harmonic transition-state theory on RPBE//rev-vdW-DF2 run on the reaction CNH* → NH* + C* on Hf/N-terminated HfN(100) (remark: the program warned about an electronic state; the barrier may be too low, as DFT didn't follow the whole path) finished: lg(k_fwd/s⁻¹) at 200 °C = -2.1, lg(k_fwd/s⁻¹) at 300 °C = 0.5, lg(k_fwd/s⁻¹) at 400 °C = 2.3, lg(k_rev/s⁻¹) at 300 °C, site-normalised, unit coverages = 4.0
r2SCAN-D4//ωB97X-D3(BJ) run on gas-phase ion-pair formation e⁻ + AlMe(iPr) → Al(iPr)⁺ + CH3⁻ + e⁻ (remark: not checked against measurements) finished: reaction threshold energy from thermochemistry at 0 K = 9.15 eV